Computed values

CdPt4PdSb [P4/mmm, No. 123] / r²SCAN / electronic density of states near the Fermi level (within about 0.2 eV) 0.353 states/eV per atom
SrLaN [P4/nmm, No. 129] / SG4 / theoretical band gap Eg 0.00 eV